DFT results

DFT-HSE06 gives Na2GeMoN4 (I-4) a lowest optical phonon frequency at Γ (imaginary shown as negative) of 126.1 cm-1. DFT-r2SCAN gives GeSi5 (I-4m2) (-3% uniaxial strain along [110]) a lowest optical phonon frequency at Γ (imaginary shown as negative) of 122.0 cm-1, a κl,avg (300 K) of 69.37 W/m·K, a κph(300 K) perpendicular to the c axis of 75.73 W/m·K and an average κL at 300 K (isotopically pure) of 77.14 W/m·K. DFT-r2SCAN gives Al₄GaAsSb₄ (R3m, #160) (biaxial ε∥ = +1.5%, (0001) plane) a lowest optical phonon frequency at Γ (imaginary shown as negative) of 39.94 cm-1. DFT-PBEsol predicts that chalcopyrite CuAlSe2 (I-42d) (+1.5% uniaxial strain along [110]) has a lowest optical phonon frequency at Γ (imaginary shown as negative) of 60.73 cm-1.